First-principles data

Compound; Case; Functional; Remark; Result
clean β-Ga₂O₃(010) surface; etch step CH2F2(g) → CH2F (on 1 O) + F (on 2 Ga), with the surface's O-Ga formed (CH2F2 breaking its C-F bond), 1.37 nm² surface cell; HSE06-D3(BJ)//r2SCAN+rVV10; "not checked against measurements; the surface is metastable, as it has a lower form"; "E(TS) − E(adsorbed reactants) 1.32 eV; relative TS energy (separated reactants = 0) 0.66 eV; E_a (reverse) 2.95 eV"
RuAl(110), terrace coverage 1.0 F/nm²; etch step *RuF2 + *F → RuF3(g) (the Ru is an adatom, and takes F from the terrace), 1.00 nm² surface cell; rev-vdW-DF2//r2SCAN+rVV10; "not checked against measurements; a higher saddle may lie on the way; its electronic state is in doubt; r2SCAN+rVV10's magnetism here may be an artefact"; "activation energy E_a 0.90 eV; reverse activation energy from the adsorbed products 0.09 eV"
amorphous SiO₂ with 4.1 OH/nm²; "reaction O-H* + O-NbF4* → (O)2NbF3* + HF (later ligand exchange; following O-H* + NbF5 → O-NbF4* + HF; the grafted Nb is bonded to one O and one OH of the surface), 1.45 nm² surface cell"; ωB97M-V//r2SCAN+rVV10 with a CCSD(T) cluster correction; "r2SCAN+rVV10 missed its lab check on barriers; a lower path may exist; one patch of a glass that a learned potential made; the saddle may be that of another motion"; "reaction barrier 1.07 eV; reverse activation energy from the adsorbed products 0.02 eV; max(E_j − E_i) over all states i and later states j of the reaction path, including the desorbed state 1.33 eV"
clean Si(001)-2×1; "reaction AlCl3(g) → AlCl2* + Cl* (dissociative adsorption; the two halves go to the two atoms of one dimer) at whichever two nearby dimer atoms give the lowest path (bare Si and bare Si), 2.36 nm² cell"; RPBE//r2SCAN+rVV10; "r2SCAN+rVV10 missed its lab check on barriers; the saddle may be that of another motion"; "E(TS) − E(adsorbed reactants) 0.01 eV; relative energy of the TS (separated reactants = 0) -1.20 eV; E_a (reverse) 0.00 eV"